We ran LDA on Ce-doped polar orthorhombic Hf$_{0.5}$Zr$_{0.5}$O$_2$ (Pca2₁) with Ce on 6.25% of cation sites ((111) layer strained biaxially by +3%, random alloy modelled by a single Hf$_{15}$Zr$_{15}$Ce$_2$O$_{64}$ SQS, no domain walls, long axis as 1 and polarization direction as 3, fluorite taken as the nonpolar reference) (remark: not checked against measurements) and found that its piezoelectric stress coefficient e$_{33}$ is -1.69 C/m2, its piezoelectric stress coefficient e$_{31}$ is -2.33 C/m2, its piezoelectric stress coefficient e$_{32}$ is -1.97 C/m2, its piezoelectric stress coefficient e$_{15}$ is -0.30 C/m2 and its piezoelectric stress coefficient e$_{24}$ is 0.86 C/m2.

When wurtzite AlN with Y on 8.33% of the cation sites ((0001) film at +2% biaxial strain, one quasi-random Al44Y4N48 cell, single domain) is calculated with LDA (remark: not checked against measurements), the piezoelectric stress coefficient e$_{33}$ is 2.31 C/m2, the piezoelectric stress coefficient e$_{31}$ is -0.62 C/m2, the piezoelectric stress coefficient e$_{15}$ is -0.24 C/m2 and the thin-film piezoelectric stress constant e31,f (clamped) is -1.63 C/m2.